Computed values

Task: estimate the DFT-PBEsol result for a neutral La vacancy (next to 3 Au and 10 Zn) in La2PtAuZn4 (Amm2) (32-atom cell).
Answer: density of states within about 0.4 eV of the Fermi level 0.553 states/eV per atom

As measured, FePt (CuAuI type, P4/mmm) has an ordered moment of 2.8 μB (for Fe, 300 K, atomically ordered).
Q: What does r2SCAN+rVV10 give for FePt (Pmma)?
A: The density of states within about 0.4 eV of the Fermi level is 0.697 states/eV per atom and the largest spin moment on one atom is 3.246 μB.